DFT results

r²SCAN+rVV10 run on tetragonal SnMgCu₂Te₄ (#121), at 300 K finished: lattice thermal conductivity within one 100 nm grain (a) = 3.2 W/(m K), lattice thermal conductivity within one 100 nm grain (b) = 3.2 W/(m K), lattice thermal conductivity within one 100 nm grain (c) = 2.2 W/(m K)
r²SCAN+rVV10 run on monoclinic PtNiS₄ (#10), at 600 K finished: lattice thermal conductivity within one 100 nm grain (a) = 16 W/(m K), lattice thermal conductivity within one 100 nm grain (b) = 24 W/(m K), lattice thermal conductivity within one 100 nm grain (c) = 2.3 W/(m K)
r²SCAN+rVV10 run on monoclinic V₂O₅ (#12), at 300 K finished: lattice thermal conductivity within one 100 nm grain (a) = 4.3 W/(m K), lattice thermal conductivity within one 100 nm grain (b) = 8.1 W/(m K), lattice thermal conductivity within one 100 nm grain (c) = 3.1 W/(m K)
r²SCAN run on CuInW2O8 (C2/c), at 600 K finished: lattice thermal conductivity within one 100 nm grain (a) = 1.6 W/(m K), lattice thermal conductivity within one 100 nm grain (b) = 1.2 W/(m K), lattice thermal conductivity within one 100 nm grain (c) = 2.4 W/(m K)